Computed values

crystal	system	method	remark	result
α-quartz SiO<sub>2</sub>(0001) (9.7 geminal silanols per nm²) with 9.7 OH per nm² replaced by F	one impact of a neutral 50 eV Ar atom, incident along the normal, aimed at a point 0.1 Å from the highest Si atom, on a line that passes 0.91 Å from F 1.3 Å above the top and 0.10 Å from Si at the top, slab at 0 K, depths below the host's highest atom, negative above it	r²SCAN molecular dynamics	one trajectory, not a mean	depth z of the projectile 0.8 fs into the simulation -4.43 angstrom; depth z of the projectile 5 fs into the simulation -3.78 angstrom; depth z of the projectile 9.2 fs into the simulation -3.13 angstrom; depth z of the projectile 13.4 fs into the simulation -2.51 angstrom; depth z of the projectile 19 fs into the simulation -1.83 angstrom; depth z of the projectile 24.9 fs into the simulation -1.31 angstrom
(100) surface of silicon, initially bare with p(2×2) buckled dimers, after addition of 13.5 fluorine atoms per square nanometer	one impact of a neutral 25 eV H atom, incident along the normal, on a line that passes 0.72 Å from F 1.0 Å above the top and 1.81 Å from Si 0.2 Å below the top, slab at 0 K, depths below the host's highest atom, negative above it	r²SCAN molecular dynamics	the slab is thin for this impact; one trajectory, not a mean	depth z of the projectile 44.7 fs into the simulation 12.76 angstrom
fluorinated monoclinic HfO<sub>2</sub>(-111) with 18.3 × 10¹⁴ F atoms/cm²	one impact of a neutral 50 eV Ar atom, incident along the normal, aimed at a point 0.1 Å from the highest Hf atom, on a line that passes 0.54 Å from F 1.8 Å above the top and 0.10 Å from Hf at the top, slab at 0 K, depths below the host's highest atom, negative above it	r²SCAN molecular dynamics	one trajectory, not a mean	depth z of the projectile 0.8 fs into the simulation -4.95 angstrom; depth z of the projectile 5 fs into the simulation -4.30 angstrom; depth z of the projectile 9.2 fs into the simulation -3.65 angstrom; depth z of the projectile 13.7 fs into the simulation -3.01 angstrom; depth z of the projectile 16.8 fs into the simulation -2.64 angstrom; depth z of the projectile 20.1 fs into the simulation -2.35 angstrom
rearranged form of amorphous Al2O3 with F	one impact of a neutral 35 eV Ar atom, incident along the normal, aimed at a point 0.1 Å from the middle of the widest gap between the top atoms, on a line that passes 0.39 Å from Al 1.4 Å below the top and 1.55 Å from O 0.9 Å below the top, slab at 0 K, depths below the host's highest atom, negative above it	r²SCAN molecular dynamics	one trajectory, not a mean; a learned potential made the glass	depth z of the projectile 64.6 fs into the simulation 0.02 angstrom; depth z of the projectile 107 fs into the simulation -0.83 angstrom; depth z of the projectile 147.3 fs into the simulation -1.79 angstrom; depth z of the projectile 168.3 fs into the simulation -2.31 angstrom; depth z of the projectile 207.4 fs into the simulation -3.33 angstrom
clean TiN(100)	one impact of a neutral 25 eV Xe atom, incident along the normal, on a line that passes 1.08 Å from N at the top and 1.12 Å from Ti 0.2 Å below the top, slab at 0 K, depths below the host's highest atom, negative above it	r²SCAN molecular dynamics	one trajectory, not a mean	depth z of the projectile 1.3 fs into the simulation -4.32 angstrom; depth z of the projectile 11.6 fs into the simulation -3.70 angstrom; depth z of the projectile 22.3 fs into the simulation -3.05 angstrom; depth z of the projectile 33.1 fs into the simulation -2.40 angstrom; depth z of the projectile 44.4 fs into the simulation -1.76 angstrom; depth z of the projectile 55 fs into the simulation -1.26 angstrom
rearranged form of amorphous Si3N4 with NH2 and NH	one impact of a neutral 50 eV Ar atom, incident along the normal, on a line that passes 1.32 Å from N 3.1 Å below the top and 1.86 Å from N 2.8 Å below the top, slab at 0 K, at the moment of the greatest force on the projectile	r²SCAN molecular dynamics	the slab is thin for this impact; one trajectory, not a mean; a learned potential made the glass	projectile depth below the topmost host atom (negative if above) 2.64 angstrom
clean W(110)	one impact of a neutral 25 eV Xe atom, incident along the normal, aimed at a point 0.1 Å from the highest W atom, on a line that passes 0.10 Å from W at the top and 1.48 Å from W 2.1 Å below the top, slab at 0 K, depths below the host's highest atom, negative above it	r²SCAN molecular dynamics	one trajectory, not a mean	depth z of the projectile 1.3 fs into the simulation -4.67 angstrom; depth z of the projectile 11.6 fs into the simulation -4.05 angstrom; depth z of the projectile 22.3 fs into the simulation -3.40 angstrom; depth z of the projectile 33 fs into the simulation -2.75 angstrom; depth z of the projectile 44.1 fs into the simulation -2.10 angstrom; depth z of the projectile 54.9 fs into the simulation -1.67 angstrom
clean Ru(0001)	one impact of a neutral 50 eV Ar atom, incident along the normal, on a line that passes 0.77 Å from Ru at the top and 1.30 Å from Ru 2.0 Å below the top, slab at 0 K, depths below the host's highest atom, negative above it	r²SCAN molecular dynamics	one trajectory, not a mean	depth z of the projectile 0.8 fs into the simulation -4.02 angstrom; depth z of the projectile 5 fs into the simulation -3.37 angstrom; depth z of the projectile 9.2 fs into the simulation -2.72 angstrom; depth z of the projectile 13.4 fs into the simulation -2.07 angstrom; depth z of the projectile 17.8 fs into the simulation -1.43 angstrom; depth z of the projectile 22 fs into the simulation -0.97 angstrom